Compound	Symmetry	System	Functional	Remark	Result
C	Fd-3m	As on C's site next to a vacancy of C, charge 0, spin 1/2, about C2h symmetry, nucleus: C with 4 C at 1.54 to 1.56 Å, 2.47 Å from the atom with the most spin, mean of 4 alike	HSE06	-	isotropic HFCC for ¹³C 6.58 MHz; anisotropic ¹³C HFC A_aniso (A∥ = A_iso + 2A_aniso) 1.80 MHz; Voronoi atomic spin population ρ 0.012 electrons; atomic s spin population ρs (PAW sphere) 0.001 electrons; p-projected spin magnetization within the atom's PAW sphere 0.009 electrons
3C-silicon carbide	F-43m, #216	vacancy-vacancy pair (V_Si–V_C), 3C polytype, charge -1, spin 1/2, about Cs symmetry, nucleus: C with 4 Si at 1.88 to 1.91 Å, 2.94 Å from the atom with the most spin, mean of 2 alike	r2SCAN on HSE06 geometries	in a test radical the isotropic part was over 25% off the all-electron value	isotropic HFCC for ¹³C 18.2 MHz; anisotropic ¹³C HFC A_aniso (A∥ = A_iso + 2A_aniso) 3.83 MHz
zinc-blende SiGe	F-43m	interstitial C, an ordered alloy, charge -1, spin 1/2, about Cs symmetry, nucleus: C with 2 Si at 1.78 Å and 1 Ge at 1.88 Å, part of the defect, 1.88 Å from the atom with the most spin	DD-PBE0 on HSE06 geometries	rough, as it's sensitive to the k-mesh	isotropic HFCC for ¹³C 2.47 MHz; anisotropic ¹³C HFC A_aniso (A∥ = A_iso + 2A_aniso) 2.06 MHz